{"compound": "monoclinic HfO2", "system": "Nb_Hf-F_i, charge -1, spin 1/2, about C1 symmetry, nucleus: Hf with 7 O at 2.04 to 2.26 Å, 3.44 Å from the atom with the most spin", "method": "DD-PBE0 on HSE06 geometries", "atomic spin population (Voronoi partitioning) [electrons]": 0.004}
{"compound": "4H-SiC", "system": "Hg_Si center, 4H polytype, charge +1, spin 3/2, on the hexagonal site of Si, about C3v symmetry, nucleus: Si with 4 C at 1.86 to 1.89 Å, 1.86 Å from the atom with the most spin, mean of 6 alike", "method": "PBEsol on HSE06 geometries", "atomic spin population (Voronoi partitioning) [electrons]": 0.016}
{"compound": "monoclinic ZrO2", "space_group": "P21/c", "system": "Cl_O-Si_Zr, charge 0, spin 1/2, on the O site with 3 Zr at a mean 2.09 Å, about C1 symmetry, nucleus: Zr with 7 O at 2.05 to 2.32 Å, 5.65 Å from the atom with the most spin", "method": "r²SCAN on HSE06 geometries", "remark": "this charge is never the stable one", "atomic spin population (Voronoi partitioning) [electrons]": 0.010}